Calculated properties

Cu (Fm-3m), substitutional Mo-P pair (both on Cu sites), 108-site supercell, pair separation 3.58 Å, lattice-site separation 3.57 Å, 4 common host neighbors by DFT (r2SCAN) => minimum P-Cu distance 2.52 Å, distance of the phosphorus atom from its nominal lattice position 0.02 Å